DFT results

Al(CH3)3 adsorbed on Mo(110) precovered with 2.3 acac per nm², 1.75 nm² cell, acac: acetylacetonate / rev-vdW-DF2 (remark: the layer has a lower arrangement that the search missed) / smallest bond length between Al of the adsorbate and Mo of the surface: 2.77 angstrom / smallest bond length between C of the adsorbate and Mo of the surface: 2.38 angstrom / smallest bond length between H of the adsorbate and Mo of the surface: 2.11 angstrom / longest intra-adsorbate Al-C bond length: 2.09 angstrom